Calculated properties

Formula, System, Functional, Remark, Segregation energy from the same defect in bulk RuAl (negative if bound) [eV]
diffusion of the interstitial H along the coincidence interface of RuAl(110) with O-terminated α-quartz SiO2(0001), "matched at 10:6 surface cells, rotated by 0°, SiO2 strained by 1.1% and -1%", RPBE, the same calculation in r2SCAN missed its lab check; an idealized interface; some host atoms leave their sites in the lowest form; not relaxed in its magnetic state; the interface was relaxed in a higher electronic state, -1.05
diffusion of the Ru self-interstitial along the Σ3 (112)[1-10] symmetric tilt grain boundary in CsCl-type RuAl, -, RPBE, "not checked against measurements; the defect's lowest form includes an antisite, and might come apart", -0.98